Simulation summary

ZnS (space group P3m1), +5.4% shear strain between [0001] and [1-100]; MACE-MPA-0 (machine-learned potential); energy relative to the unstrained cell: 4.865 meV/atom; shear stress: 1.431 GPa
Sr3SSe2 (space group P-3m1, trigonal), +1% uniaxial deformation along [1-100], cell otherwise fixed; PBEsol; energy relative to the unstrained cell: 0.760 meV/atom; uniaxial stress, positive in tension: 0.842 GPa
ordered Hf0.5Zr0.5O2 (space group Cmmm, orthorhombic), +1.5% (100) biaxial strain; PET-MAD-S 1.6 (machine-learned potential); energy relative to the unstrained cell: 9.518 meV/atom; mean in-plane stress, positive in tension: 7.808 GPa
AlB2P2As (space group I-4m2, tetragonal), +2% (001) biaxial strain; AM05; energy relative to the unstrained cell: 8.575 meV/atom; mean in-plane stress, positive in tension: 4.449 GPa